DFT-PBE gives Hf2SnGeO8 (Immm) a density of 7.825 g/cm³, a mean distance to the nearest neighbour of 1.995 Å, a lattice constant a of 6.298 Å, a lattice constant b of 6.728 Å, a lattice constant c of 6.774 Å and a mean distance from Ge to its 6 nearest neighbours of 1.961 Å.
DFT-PBEsol predicts that orthorhombic TaNb2Co3Ge2Si (Amm2) has a density of 9.779 g/cm³, a mean distance to the nearest neighbour of 2.437 Å, a lattice constant a of 3.665 Å, a lattice constant b of 10.74 Å, a lattice constant c of 6.185 Å and a mean distance from Nb to its 15 nearest neighbours of 2.877 Å.
DFT-PBEsol predicts that TiAlO3 (R3c) has a density of 4.299 g/cm³, a mean distance to the nearest neighbour of 1.900 Å, a lattice constant a of 4.963 Å, a lattice constant c of 13.34 Å and a mean distance from Ti to its 6 nearest neighbours of 2.041 Å.
DFT-PBEsol gives monoclinic In2GaAlAs3P (Cm) a density of 4.906 g/cm³, a mean distance to the nearest neighbour of 2.453 Å, a lattice constant a of 13.64 Å, a lattice constant b of 4.118 Å, a lattice constant c of 7.122 Å and a β of the conventional cell of 99.89 °.
DFT-PBEsol predicts that monoclinic Ta4Ti2NbVB8 (C2/m) has a density of 9.530 g/cm³, a mean distance to the nearest neighbour of 2.231 Å, a lattice constant a of 11.01 Å, a lattice constant b of 6.380 Å, a lattice constant c of 6.367 Å and a β of the conventional cell of 125.1 °.
DFT-PBEsol predicts that monoclinic ZrIrNi2Si4 (Pm) has a density of 7.641 g/cm³, a mean distance to the nearest neighbour of 2.362 Å, a lattice constant a of 5.344 Å, a lattice constant b of 3.640 Å, a lattice constant c of 11.54 Å and a β of the conventional cell of 96.32 °.
DFT-PBEsol gives tetragonal FeRu (P4/mmm) a density of 11.13 g/cm³, a mean distance to the nearest neighbour of 2.539 Å, a mean distance from Ru to its 12 nearest neighbours of 2.549 Å and a mean distance from Fe to its 12 nearest neighbours of 2.549 Å.
DFT-PBE predicts that cubic Ba2RuSnO6 (Fm-3m) has a density of 6.952 g/cm³, a mean distance to the nearest neighbour of 2.218 Å, a lattice constant a of 8.263 Å and a mean distance from Ba to its 8 nearest neighbours of 2.921 Å.
DFT-PBEsol gives orthorhombic La4S3OTe2 (C222) a density of 5.579 g/cm³, a mean distance to the nearest neighbour of 2.758 Å, a lattice constant a of 6.294 Å, a lattice constant b of 13.74 Å, a lattice constant c of 6.352 Å and a mean distance from O to its 4 nearest neighbours of 2.465 Å.
DFT-PBEsol predicts that cubic NaTa2O6 (Fd-3m) has a density of 5.600 g/cm³, a mean distance to the nearest neighbour of 2.110 Å, a lattice constant a of 10.45 Å and a mean distance from Na to its 6 nearest neighbours of 3.236 Å.
r2SCAN+D3(BJ) gives monoclinic Bi2InSbS6 (Cm) a density of 5.683 g/cm³, a mean distance to the nearest neighbour of 2.551 Å, a lattice constant a of 14.48 Å, a lattice constant b of 3.797 Å, a lattice constant c of 9.042 Å and a β of the conventional cell of 95.19 °.
DFT-PBE gives trigonal Cd3MgZn2S4Se2 (P3m1) a density of 4.351 g/cm³, a mean distance to the nearest neighbour of 2.474 Å, a lattice constant a of 4.115 Å, a lattice constant c of 20.26 Å, a mean distance from Zn to its 4 nearest neighbours of 2.457 Å and a mean distance from Mg to its 4 nearest neighbours of 2.565 Å.